Computed values

Crystal, Symmetry, Case, Method, Remark, Result
ordered Al1.5Ga0.5NAs, #38, -, vdW-DF-cx, -, DOS within ~0.2 eV of EF 0.177 states/eV per atom
Pb3Ge11, #160, -, r2SCAN, "metallic, and in good metals electrons carry most of the heat; the lattice part leaves out scattering by electrons, so may be too high", lowest zone-center optical phonon frequency (negative if imaginary) 23.45 1/cm; orientation-averaged phonon thermal conductivity at 300 K 9.605 W/m-K; phonon thermal conductivity κph in the plane normal to c at 300 K 11.86 W/m-K; lattice thermal conductivity (κxx + κyy + κzz)/3 at 300 K with one isotope per element 10.20 W/m-K
Cd2ZnS3, #156, -, r2SCAN, -, cell volume per atom 23.4 A^3/atom
CaPb4S5, #71, -, r2SCAN, -, CBM effective mass 0.28 mₑ
Ba2HfZrO6, Fm-3m, -, BEEF-vdW, -, lowest zone-center optical phonon frequency (negative if imaginary) 44.45 1/cm
V2CO, R3m, -, HSE06, -, calculated energy band gap 0.00 eV
Hf2ZrTi3N6, #12, -, HSEsol+SOC, -, calculated energy band gap 0.00 eV
BaLa2SnO6, R3, +1.5% uniaxial strain along [0001], HSE06, -, calculated Eg^dir 5.001 eV
Hg3S2Se, #160, -, PBEsol, -, cell volume per atom 26.5 A^3/atom
HfTa2C2, Immm, -, WC, -, DOS within ~0.2 eV of EF 0.301 states/eV per atom
NaCuC2, #123, -, mBEEF, -, harmonic mean of the directional hole effective masses 1.754 mₑ
Hf5Si, #155, keeping the Ti5Si lattice, r2SCAN, -, DOS within ~0.2 eV of EF 0.627 states/eV per atom
CuSiAsS, R3m, -, r2SCAN, -, formation energy per atom -0.37 eV atom⁻¹
Ca2PdAu, Fm-3m, +1% biaxial strain in the (110) plane, r2SCAN, -, cell volume per atom 22.8 A^3/atom
ordered PbS0.6Se0.4, #166, uniaxial [0001] strain of -3%, r2SCAN+rVV10, -, E_strain 3.853 meV per atom; uniaxial stress σ (positive in tension) -1.453 GPa
Li5InF8, I-4m2, -, r2SCAN, -, harmonic mean of the directional hole effective masses 3.640 mₑ; polycrystalline shear modulus in the Voigt-Reuss-Hill approximation 37.97 GPa; Hill Young's modulus EH 98.99 GPa; isotropic Poisson ratio (VRH) 0.303; isotropic aggregate VP 5.954 km s⁻¹
strontium orthogermanate, #40, -, PBEsol, -, ΔE relative to P21/c 51.64 meV per atom
KAgCdSe2, #13, -, r2SCAN+D4, doubtful: it includes the strain energy of another functional's geometry, formation energy per atom -0.76 eV atom⁻¹
Ba2CaAl, #99, keeping the Sr2CaAl lattice, r2SCAN, -, resistivity–mean free path product in the basal plane 17.82 10⁻¹⁶ Ω m²; (ρλ)_c 39.02 10⁻¹⁶ Ω m²
LaPd4Al3, R-3m, -, PBEsol, -, single-crystal elastic constant C33 156.7 GPa; single-crystal elastic constant C44 39.35 GPa; isotropic Poisson ratio (VRH) 0.331; isotropic aggregate VP 4.769 km s⁻¹; aggregate shear-wave velocity VS 2.398 km s⁻¹; elastic-constant Debye temperature TD 309.5 K
LiCuGa2Se4, #82, +1.5% axial strain along [110] at fixed cross-section, PBEsol, doubtful, static relative permittivity 11.0
Ta2WGe6, #21, -, r2SCAN, -, formation energy per atom -0.06 eV atom⁻¹
HgZn7Se8, P3m1, -, Stillinger-Weber (force field), -, lowest zone-center optical phonon frequency (negative if imaginary) 23.72 1/cm
B2 NiMn, -, uniaxial [110] strain of +1.6%, PET-OMat-S (machine-learned potential), -, E_strain 1.265 meV per atom; uniaxial stress σ (positive in tension) 2.202 GPa
Mo2WSe6, #8, -, rVV10, -, cell volume per atom 21.3 A^3/atom
YRuIrGa2, #119, -, r2SCAN, -, phonon-limited in-plane resistivity ρab at 300 K 45.67 μΩ·cm; c-axis ρe-ph at 300 K 85.59 μΩ·cm; electron-phonon mass enhancement parameter λ 0.248; electronic MFP λe (T = 300 K) 7.321 nm
Mg3Zn3S2Te4, #8, -, HSE06, doubtful, harmonic mean of the directional hole effective masses 0.505 mₑ
ordered CdS0.25Se0.75, #156, -, r2SCAN+D3(BJ), -, calculated energy band gap 1.17 eV
NbRuNiAl, I-4m2, -, r2SCAN, -, a 4.020 Å; length of lattice vector c 6.928 Å; mass density 8.294 g/cm³; mean nearest-neighbour (NN) spacing 2.653 Å
V3Cr, #225, -, LDA, without LO-TO splitting, highest optical phonon frequency at Γ 303 1/cm
Mg2Sc2Si2O, I4/mmm, -, HSE06, doubtful: it includes the strain energy of another functional's geometry, formation energy per atom -1.11 eV atom⁻¹
Al3AsSb2, Imm2, at 1.5 GPa, PBE0, -, calculated energy band gap 2.34 eV